DFT results

[RPBE on rescaled r2SCAN geometries] tungsten (Im-3m, cubic), N bound to a monovacancy (remark: not checked against measurements): base-10 logarithm of the number of vacancies per host atom needed to bind half of the nitrogen atoms at 100 °C = -33.4, base-10 logarithm of the number of vacancies per host atom needed to bind half of the nitrogen atoms at 400 °C = -18.6, base-10 logarithm of the number of vacancies per host atom needed to bind half of the nitrogen atoms at 800 °C = -11.8
[r²SCAN] cobalt disilicide (Fm-3m, cubic), free-standing (111) slab, 4.91 nm thick,, 48 atomic planes, both surfaces ending in Si 0.77 Å above the adjacent Co plane as cut, current in the [10-1] direction at 300 K, from atomic-sphere projections: fraction of the ballistic conductance carried by layer 7 from the top (Si) = 0.7 %, fraction of the ballistic conductance carried by layer 8 from the top (Co) = 4.9 %, fraction of the ballistic conductance carried by layer 9 from the top (Si) = 0.6 %, fraction of the ballistic conductance carried by layer 10 from the top (Si) = 0.6 %, fraction of the ballistic conductance carried by layer 11 from the top (Co) = 4.6 %, fraction of the ballistic conductance carried by layer 12 from the top (Si) = 0.6 %
[DFT-LDA] parallel-stacked bilayer InSe in the AbbA BccB configuration, strain: +4% biaxial, stacking order: bottom → top, anions: uppercase (remark: not checked against measurements): interlayer separation measured between the facing planes of atoms = 2.761 Å, ΔV (top vacuum − bottom vacuum) = 25.3 mV, in-plane rigid-layer mode frequency = 16.4 cm^-1, rigid-layer LBM frequency = 26.5 cm^-1, interlayer electrostatic potential difference (top minus bottom, averaged over each layer's atoms) = 20.8 mV
[RPBE//rev-vdW-DF2] the reaction SiCl4* → SiCl3* + Cl* on Si-terminated hexagonal MoSi2(10-11): saddle-point energy with respect to the gaseous reactant = 1.32 eV
[PBE0-D3(BJ)/SMD//B3LYP-D4] aqueous cleavage of the Si-P bond of SiH2(OH)-PH2 (a cluster model of phosphorus-doped silicon) by OH⁻, extra explicit waters: 3, etchant: 1 M, mechanism: associative (remark: this method missed its lab check): G(reactant complex) − G(separated reactants) at 25 °C = -12.7 kJ mol⁻¹, Gibbs free energy of the first transition state (Si-O bond formation) relative to the separated reactants at 25 °C = 45.2 kJ mol⁻¹, ΔG of the first intermediate (adduct) vs. separated reactants at 25 °C = 5.9 kJ mol⁻¹, Gibbs energy of the Si–P cleavage transition state (TS2) at 25 °C measured from the reactants at infinite separation = 12.2 kJ mol⁻¹, Gibbs free energy change at 25 °C from the separated reactants to the second intermediate, with the bond broken and a new group bonded to the central atom = -24.4 kJ mol⁻¹, free energy of the H-transfer transition state TS3 relative to the isolated reactants at 25 °C = -18.1 kJ mol⁻¹
[rev-vdW-DF2 on r2SCAN+rVV10 geometries] one Cr atom on suspended single-layer 1T-PtS2 with a closest-spaced pair of V_S, one per face (remark: the same calculation in r2SCAN+rVV10 missed its lab check; the empty opening is metastable; a lower state that displaces an atom of the sheet isn't counted): adsorption energy at the most stable site, relative to the isolated atom (positive = bound) = 3.87 eV, ΔE_min (ref. adatom on pristine sheet) = -1.99 eV
[RPBE on rescaled r2SCAN geometries] titanium disilicide (Fddd, orthorhombic), free-standing (001) slab, 1.7 nm thick,, [100] transport at 300 K, thickness of 8 atomic layers, lattice parameters ordered a < b < c (remark: not checked against measurements): ballistic Landauer conductance per unit width at μ − E_F = -0.2 eV = 11.5 G₀/nm, ballistic Landauer conductance per unit width at μ − E_F = -0.1 eV = 11.4 G₀/nm, ballistic Landauer conductance per unit width at μ − E_F = +0.1 eV = 12.9 G₀/nm, ballistic Landauer conductance per unit width at μ − E_F = +0.2 eV = 14.3 G₀/nm
[CCSD(T)//ωB97X-D3(BJ)] dissociative electron ionisation of an isolated TiClBr2 molecule into TiBr2⁺, atomic chlorine and 2 outgoing electrons (remark: not checked against measurements): 0 K thermochemical limit for the reaction = 12.50 eV